Relaxed structures from a DFT study of the reaction AsH2C(CH3)3(g) → AsHC(CH3)3* + H* (dissociative adsorption; AsHC(CH3)3 goes to the Ga atom and H to the P atom) at two bonded surface atoms (bare Ga and bare P) on clean GaP(110)

They can include metastable forms, forms that only their symmetry keeps from distorting, and reference structures, such as a clean host or a free molecule. Many lattices were held, and may come from another functional. Learned potentials proposed many of the starting structures, and made any amorphous part.

A slab (1 As, 4 C, 30 Ga, 23 H and 30 P atoms), relaxed in r2SCAN+rVV10 with the first 24 atoms held:
88
Lattice="11.5332 0 0 0 10.8736 0 0 0 27.5" pbc="T T F"
H 1.922 3.625 6
H 5.767 3.625 6
H 9.611 3.625 6
H 1.922 9.062 6
H 5.767 9.062 6
H 9.611 9.062 6
H 0 0.534 6.114
H 3.844 0.534 6.114
H 7.689 0.534 6.114
H 0 5.97 6.114
H 3.844 5.97 6.114
H 7.689 5.97 6.114
P 0 1.359 7.282
P 3.844 1.359 7.282
P 7.689 1.359 7.282
Ga 1.922 2.718 7.282
Ga 5.767 2.718 7.282
Ga 9.611 2.718 7.282
P 0 6.796 7.282
P 3.844 6.796 7.282
P 7.689 6.796 7.282
Ga 1.922 8.155 7.282
Ga 5.767 8.155 7.282
Ga 9.611 8.155 7.282
P 1.923 4.013 9.219
P 5.767 4.004 9.227
P 9.61 4.009 9.22
Ga -0.001 5.369 9.176
Ga 3.849 5.369 9.177
Ga 7.685 5.367 9.172
P 1.923 9.448 9.217
P 5.766 9.452 9.215
P 9.611 9.451 9.215
Ga 0.002 10.811 9.179
Ga 3.844 10.813 9.177
Ga 7.688 10.814 9.181
P 0.003 1.277 11.13
P 3.843 1.281 11.122
P 7.688 1.28 11.132
Ga 1.923 2.649 11.122
Ga 5.765 2.648 11.144
Ga 9.612 2.644 11.124
P 3.846 6.709 11.129
P 7.688 6.711 11.115
P 11.531 6.702 11.128
Ga 1.919 8.074 11.109
Ga 5.767 8.084 11.11
Ga 9.613 8.078 11.106
P 1.925 9.457 13.03
P 5.765 9.482 13.025
P 9.605 9.468 13.025
P 1.928 4.017 13.061
P 5.766 4.005 13.071
P 9.607 4.015 13.058
Ga 0.001 5.371 13.117
Ga 3.858 5.377 13.116
Ga 7.677 5.373 13.088
Ga 0 10.813 13.111
Ga 3.838 10.836 13.103
Ga 7.687 10.845 13.128
Ga 5.764 7.74 14.533
Ga 9.628 7.725 14.536
Ga 1.924 2.256 14.577
Ga 9.603 2.261 14.582
Ga 1.921 7.721 14.556
Ga 5.768 2.429 14.801
P 3.839 1.118 15.15
P 7.692 6.604 15.117
P 7.688 1.131 15.178
P 11.53 1.127 15.168
P 0.001 6.581 15.167
P 3.854 6.597 15.162
As 5.494 3.437 17.183
H 8.336 4.519 17.225
H 4.135 4.023 17.473
H 6.503 6.278 17.583
H 5.276 2.12 17.888
H 8.308 3.001 18.156
C 8.088 4.073 18.193
C 6.634 4.34 18.569
C 6.317 5.83 18.561
H 5.279 6.024 18.845
H 8.745 4.524 18.946
H 6.967 6.333 19.287
C 6.296 3.73 19.924
H 6.528 2.662 19.962
H 5.242 3.866 20.181
H 6.894 4.231 20.695

A slab (1 As, 4 C, 30 Ga, 23 H and 30 P atoms), relaxed in r2SCAN+rVV10 with the first 24 atoms held:
88
Lattice="11.5332 0 0 0 10.8736 0 0 0 27.5" pbc="T T F"
H 1.922 3.625 6
H 5.767 3.625 6
H 9.611 3.625 6
H 1.922 9.062 6
H 5.767 9.062 6
H 9.611 9.062 6
H 0 0.534 6.114
H 3.844 0.534 6.114
H 7.689 0.534 6.114
H 0 5.97 6.114
H 3.844 5.97 6.114
H 7.689 5.97 6.114
P 0 1.359 7.282
P 3.844 1.359 7.282
P 7.689 1.359 7.282
Ga 1.922 2.718 7.282
Ga 5.767 2.718 7.282
Ga 9.611 2.718 7.282
P 0 6.796 7.282
P 3.844 6.796 7.282
P 7.689 6.796 7.282
Ga 1.922 8.155 7.282
Ga 5.767 8.155 7.282
Ga 9.611 8.155 7.282
P 1.922 4.02 9.211
P 5.767 4.004 9.235
P 9.609 4.011 9.221
Ga 3.852 5.371 9.177
Ga 7.685 5.37 9.176
Ga 11.528 5.371 9.173
P 1.923 9.448 9.219
P 5.768 9.446 9.22
P 9.607 9.452 9.214
Ga 3.847 10.807 9.167
Ga 7.686 10.814 9.177
Ga 11.531 10.808 9.177
P 3.85 1.299 11.093
P 7.686 1.287 11.118
P 11.53 1.286 11.122
Ga 1.916 2.651 11.103
Ga 9.605 2.653 11.131
P 3.847 6.699 11.134
P 7.692 6.699 11.131
P 11.523 6.709 11.12
Ga 1.919 8.064 11.106
Ga 5.772 8.068 11.112
Ga 9.604 8.084 11.108
Ga 5.779 2.668 11.172
P 1.922 4.047 13.026
P 1.911 9.46 13.023
P 5.78 9.461 13.03
P 9.595 9.488 13.016
Ga 3.849 10.777 12.991
Ga 7.672 -0.001 13.114
P 5.775 3.966 13.135
P 9.603 4.011 13.073
Ga 3.893 5.372 13.13
Ga 7.662 5.37 13.124
Ga 11.514 5.389 13.108
Ga 11.527 10.825 13.093
Ga 1.917 7.707 14.533
Ga 9.615 7.745 14.527
Ga 1.796 2.338 14.559
Ga 9.591 2.251 14.598
Ga 5.77 7.718 14.556
P 3.89 1.357 14.855
P 7.695 1.104 15.17
P 11.52 1.107 15.188
Ga 5.942 2.688 15.157
P 3.838 6.6 15.162
P 7.707 6.611 15.152
P 11.524 6.594 15.151
H 3.688 0.47 15.941
H 5.986 5.143 16.853
H 8.419 3.037 17.148
As 5.329 3.829 17.238
H 8.285 4.682 17.792
H 6.833 1.197 17.98
C 8.177 3.623 18.041
C 6.78 3.302 18.551
H 8.923 3.373 18.808
C 6.63 1.816 18.859
H 5.625 1.582 19.224
H 7.344 1.524 19.64
H 6.583 5.199 19.611
C 6.492 4.126 19.805
H 5.489 3.935 20.195
H 7.214 3.866 20.59

A slab (1 As, 4 C, 30 Ga, 23 H and 30 P atoms), relaxed in r2SCAN+rVV10 with the first 24 atoms held:
88
Lattice="11.5332 0 0 0 10.8736 0 0 0 27.5" pbc="T T F"
H 1.922 3.625 6
H 5.767 3.625 6
H 9.611 3.625 6
H 1.922 9.062 6
H 5.767 9.062 6
H 9.611 9.062 6
H 0 0.534 6.114
H 3.844 0.534 6.114
H 7.689 0.534 6.114
H 0 5.97 6.114
H 3.844 5.97 6.114
H 7.689 5.97 6.114
P 0 1.359 7.282
P 3.844 1.359 7.282
P 7.689 1.359 7.282
Ga 1.922 2.718 7.282
Ga 5.767 2.718 7.282
Ga 9.611 2.718 7.282
P 0 6.796 7.282
P 3.844 6.796 7.282
P 7.689 6.796 7.282
Ga 1.922 8.155 7.282
Ga 5.767 8.155 7.282
Ga 9.611 8.155 7.282
P 1.923 4.012 9.218
P 5.765 4.004 9.227
P 9.609 4.012 9.218
Ga 0 5.369 9.174
Ga 3.848 5.368 9.173
Ga 7.683 5.368 9.174
P 9.61 9.45 9.214
P 1.923 9.451 9.215
P 5.766 9.452 9.214
Ga 3.845 10.813 9.179
Ga 7.688 10.812 9.176
Ga 11.532 10.81 9.176
P 0.001 1.279 11.123
P 3.845 1.277 11.129
P 7.689 1.28 11.12
Ga 1.926 2.645 11.116
Ga 5.766 2.646 11.141
Ga 9.611 2.646 11.116
P 0.001 6.704 11.124
P 3.844 6.708 11.12
P 7.687 6.708 11.123
Ga 1.921 8.076 11.104
Ga 5.765 8.079 11.105
Ga 9.611 8.073 11.102
P 1.927 9.464 13.022
P 5.764 9.474 13.022
P 9.607 9.466 13.016
P 1.927 4.013 13.055
P 5.767 3.997 13.069
P 9.606 4.019 13.051
Ga 0.002 5.371 13.108
Ga 3.859 5.369 13.098
Ga 7.672 5.371 13.104
Ga 0.001 10.815 13.097
Ga 3.845 10.839 13.124
Ga 7.686 10.835 13.103
Ga 1.909 7.722 14.536
Ga 5.765 7.731 14.532
Ga 9.625 7.728 14.531
Ga 1.929 2.254 14.575
Ga 9.608 2.255 14.555
Ga 5.768 2.431 14.82
P 7.693 1.121 15.144
P 3.84 6.598 15.138
P 7.696 6.607 15.141
P 3.846 1.125 15.17
P 11.531 1.125 15.158
P 11.531 6.581 15.159
As 5.685 3.803 17.016
H 5.791 5.3 16.98
H 8.609 2.953 17.332
H 4.329 3.685 17.666
H 8.452 4.665 17.779
H 6.903 1.249 18.093
C 8.307 3.639 18.129
C 6.868 3.378 18.564
C 6.657 1.912 18.927
H 8.976 3.472 18.981
H 5.625 1.717 19.235
H 6.621 5.347 19.472
C 6.483 4.292 19.723
H 7.313 1.653 19.766
H 5.446 4.142 20.033
H 7.126 4.065 20.582

A slab (1 As, 4 C, 30 Ga, 23 H and 30 P atoms), relaxed in r2SCAN+rVV10 with the first 24 atoms held:
88
Lattice="11.5332 0 0 0 10.8736 0 0 0 27.5" pbc="T T F"
H 1.922 3.625 6
H 5.767 3.625 6
H 9.611 3.625 6
H 1.922 9.062 6
H 5.767 9.062 6
H 9.611 9.062 6
H 0 0.534 6.114
H 3.844 0.534 6.114
H 7.689 0.534 6.114
H 0 5.97 6.114
H 3.844 5.97 6.114
H 7.689 5.97 6.114
P 0 1.359 7.282
P 3.844 1.359 7.282
P 7.689 1.359 7.282
Ga 1.922 2.718 7.282
Ga 5.767 2.718 7.282
Ga 9.611 2.718 7.282
P 0 6.796 7.282
P 3.844 6.796 7.282
P 7.689 6.796 7.282
Ga 1.922 8.155 7.282
Ga 5.767 8.155 7.282
Ga 9.611 8.155 7.282
P 1.924 4.014 9.217
P 5.767 4.005 9.227
P 9.611 4.011 9.22
Ga 0 5.37 9.175
Ga 3.849 5.37 9.177
Ga 7.686 5.367 9.172
P 1.923 9.449 9.217
P 5.767 9.454 9.213
P 9.611 9.453 9.213
Ga 0.002 10.811 9.178
Ga 3.844 10.812 9.177
Ga 7.689 10.815 9.18
P 0.004 1.279 11.127
P 3.843 1.282 11.121
P 7.69 1.281 11.129
Ga 5.767 2.648 11.143
Ga 9.613 2.646 11.122
Ga 1.925 2.651 11.118
P -0.001 6.705 11.127
P 3.846 6.71 11.127
P 7.689 6.714 11.113
Ga 1.92 8.075 11.11
Ga 5.767 8.084 11.106
Ga 9.614 8.079 11.102
P 1.926 9.457 13.031
P 5.766 9.484 13.02
P 9.609 9.47 13.019
P 1.928 4.02 13.057
P 5.767 4.008 13.067
P 9.608 4.017 13.057
Ga 0.001 5.374 13.114
Ga 3.859 5.378 13.113
Ga 7.679 5.375 13.084
Ga 0.004 10.818 13.106
Ga 3.839 10.838 13.103
Ga 7.69 10.843 13.122
Ga 5.763 7.741 14.527
Ga 9.628 7.727 14.528
Ga 1.922 2.26 14.573
Ga 9.602 2.261 14.579
Ga 1.922 7.719 14.556
Ga 5.767 2.427 14.791
P 3.838 1.123 15.149
P 7.692 6.608 15.112
P 7.687 1.13 15.17
P 11.53 1.129 15.165
P 0 6.582 15.164
P 3.856 6.596 15.161
As 5.538 3.414 17.191
H 8.366 4.572 17.191
H 4.178 3.975 17.528
H 6.49 6.269 17.603
H 5.358 2.087 17.887
H 8.387 3.031 18.084
C 8.146 4.097 18.151
C 6.694 4.323 18.562
C 6.341 5.805 18.58
H 8.807 4.543 18.904
H 5.306 5.968 18.892
H 6.996 6.316 19.295
H 6.669 2.627 19.935
C 6.403 3.687 19.916
H 5.351 3.787 20.196
H 7.001 4.197 20.681
